Formula; Space group; Theory; Remark; Magnetic moment per atom [Bohr magnetons per atom]
Mn3S12Sb4Sm2; C2/m, no. 12; PBE+D3; "D3 may have made this false; in its own antiferromagnetic order; 4f moments left out"; 0.00
lithium nickel phosphate; Pnma, no. 62; HSE06+D3; "D3 may have made this false; in its own antiferromagnetic order"; 0.00